Simulation summary

crystal, space group, system, theory, result, measured
rutile tantalum dioxide, P42/mnm, -, HSE06, mass density 10.09 g/cm^3, "density 10 g/cm³ (tetragonal, 298 K)"
Zn3Rh2Y, Pmma, -, PBEsol, mass density 8.43 g/cm^3; N(E_F) 0.48 per eV per atom, -
Y3Sc2In3, P63/mcm, -, r²SCAN, mass density 5.42 g/cm^3; energy relative to competing phases 17 meV atom⁻¹; cohesive energy 3.98 eV/atom; N(E_F) 0.74 per eV per atom, -
cubic tin telluride, -, -, vdW-DF-cx, mass density 6.51 g/cm^3; energy relative to competing phases -59 meV atom⁻¹; N(E_F) 0.00 per eV per atom, "density 6.44 g/cm³ (rock salt, 300 K)"
copper(I) iodide, P-3m1, no spin, r2SCAN+D4, mass density 5.96 g/cm^3, "CuI (cubic, F-43m): density 5.62 g/cm³"
YAlC, Cmcm, -, r2SCAN+rVV10, mass density 4.35 g/cm^3; energy relative to competing phases 4 meV atom⁻¹; cohesive energy 5.79 eV/atom; N(E_F) 0.12 per eV per atom, -
bromine monochloride, Aem2, -, r²SCAN, mass density 3.13 g/cm^3; energy relative to competing phases 20 meV atom⁻¹; cohesive energy 1.38 eV/atom, -
Hg2PdF4, Immm, -, rev-vdW-DF2, mass density 7.56 g/cm^3; energy relative to competing phases 35 meV atom⁻¹, -
Li3BaCd2P3, R3m, -, r2SCAN+rVV10, mass density 4.36 g/cm^3; energy relative to competing phases 6 meV atom⁻¹; cohesive energy 3.03 eV/atom, -
LuGeF7, P21/c, -, r²SCAN, mass density 5.54 g/cm^3; energy relative to competing phases -92 meV atom⁻¹; cohesive energy 5.00 eV/atom, -
TaCsB2O6, Amm2, -, PBEsol, mass density 4.90 g/cm^3, -
Ca6NiGe, Amm2, -, r²SCAN, mass density 2.42 g/cm^3; cohesive energy 2.83 eV/atom, -
RhPb2F7, P21/c, -, r²SCAN, mass density 7.40 g/cm^3; energy relative to competing phases -40 meV atom⁻¹; cohesive energy 4.02 eV/atom, -
InBi2O4Br, P4/mmm, -, r²SCAN, mass density 8.31 g/cm^3; energy relative to competing phases 18 meV atom⁻¹; cohesive energy 3.91 eV/atom, -
SnIn3CuPt, R3m, -, r2SCAN+rVV10, mass density 9.48 g/cm^3; energy relative to competing phases 4 meV atom⁻¹; cohesive energy 3.92 eV/atom; N(E_F) 0.34 per eV per atom, -
InTlCu, F-43m, -, PBEsol, mass density 9.81 g/cm^3; N(E_F) 0.35 per eV per atom, -
Nb3As2Se5, Pm-3m, -, r²SCAN, mass density 7.11 g/cm^3; energy relative to competing phases 65 meV atom⁻¹; cohesive energy 4.55 eV/atom, -
zirconium tritelluride, P21/m, -, optB86b-vdW, mass density 6.77 g/cm^3; energy relative to competing phases -29 meV atom⁻¹; N(E_F) 0.31 per eV per atom, density 6970 kg/m³
GaIn3Ba2, Cm, -, r²SCAN, mass density 6.15 g/cm^3; energy relative to competing phases 22 meV atom⁻¹; cohesive energy 2.96 eV/atom; N(E_F) 0.18 per eV per atom, -
Pb2BaSb, P4/mmm, -, r2SCAN+rVV10, mass density 8.73 g/cm^3; energy relative to competing phases 93 meV atom⁻¹; cohesive energy 3.34 eV/atom; N(E_F) 0.58 per eV per atom, -
PbAgAc, P63mc, -, r²SCAN, mass density 9.97 g/cm^3; energy relative to competing phases -74 meV atom⁻¹; cohesive energy 3.66 eV/atom; N(E_F) 0.10 per eV per atom, -
Cs2AgGeBr4Cl2, I4/mmm, no spin, r2SCAN+rVV10, mass density 4.64 g/cm^3; cohesive energy 3.05 eV/atom; N(E_F) 0.125 per eV per atom, -
TlAuBa2, Fm-3m, -, r²SCAN, mass density 7.98 g/cm^3; energy relative to competing phases 96 meV atom⁻¹; cohesive energy 2.96 eV/atom; N(E_F) 0.77 per eV per atom, -
Al2CaAs2, P63/mmc, -, r2SCAN+rVV10, mass density 3.52 g/cm^3; energy relative to competing phases 32 meV atom⁻¹; cohesive energy 3.99 eV/atom, -
Bi2Pd2RhLi, P3m1, -, PBE, mass density 10.90 g/cm^3; energy relative to competing phases 50 meV atom⁻¹; cohesive energy 3.59 eV/atom; N(E_F) 0.49 per eV per atom, -
AlInTe3, R3m, -, r2SCAN+rVV10, mass density 5.38 g/cm^3; energy relative to competing phases 44 meV atom⁻¹; cohesive energy 3.21 eV/atom, -
BeBaS2, C2/c, -, r²SCAN, mass density 3.86 g/cm^3; cohesive energy 4.72 eV/atom, -
Ba2K2O3, I213, -, r²SCAN, mass density 4.62 g/cm^3; energy relative to competing phases 50 meV atom⁻¹; cohesive energy 4.07 eV/atom, -
wolframite indium niobate, -, -, r2SCAN+rVV10, mass density 6.27 g/cm^3; energy relative to competing phases -58 meV atom⁻¹; cohesive energy 6.03 eV/atom, -
InPtY, P-62m, -, r²SCAN, mass density 10.18 g/cm^3; energy relative to competing phases -73 meV atom⁻¹; cohesive energy 5.19 eV/atom; N(E_F) 0.82 per eV per atom, -
cubic perovskite RbPbF3, Pm-3m, -, r2SCAN+rVV10, mass density 5.35 g/cm^3; energy relative to competing phases 86 meV atom⁻¹; cohesive energy 3.97 eV/atom, -
ScKTe2, R3m, -, r2SCAN+rVV10, mass density 4.38 g/cm^3; energy relative to competing phases 13 meV atom⁻¹; cohesive energy 4.01 eV/atom, -